Simulation summary

compound & symmetry & method & result \\
\hline
Co1 Si3 Y1 & I4mm, No. 107 & PBEsol & mean atomic volume 15.2 Å³/atom \\
KTlI2 & R-3m & HSE06 & net magnetic moment μ 0.00 μB/atom \\